## (101)-oriented α-cristobalite SiO₂ with 4.9 single surface silanol groups per square nanometer, etch step (*O)3SiBr + HF(g) → (*O)3SiF + HBr(g) (HF replacing Br), cell area 1.63 nm²
HSE06-D3(BJ)//r2SCAN+rVV10 results
remark: r2SCAN+rVV10 missed its lab check on barriers
energy barrier from the adsorbed reactants to the transition state: 1.73 eV